crystal & system & method & remark & result \\
\hline
t-Hf0.5Zr0.5O2 (001) slab in vacuum (P42/nmc, 6 cation layers) & Miller indices referred to a 3.6 × 3.6 × 5.2 Å cell, alternating Hf and Zr planes, 3 H2O adsorbed per 26 Å² cell on each surface & r²SCAN+rVV10 & this method missed its lab check; the film left that phase as it relaxed, and what it became depends on the search & ΔE_ads per H2O vs. the bare slab (exothermic if negative) -1.261 eV \\
Pca2_1 ZrO2 (011) slab in vacuum (8 cation layers) & polar direction [001], 1×2 periodicity, adsorbed F⁻ (positive face) and F substituting for lattice O (negative face), each at 1 per 76 Å² cell & LDA on r²SCAN+rVV10 geometries & not checked against measurements; includes the effect of the field from its faces' net charge; it may have no barrier to the lower form; rough, as the bare film leaves this phase; only metastable & reaction energy per pair of surface charges added to the bare film, consuming HF and releasing H2O (negative = favorable) -0.383 eV \\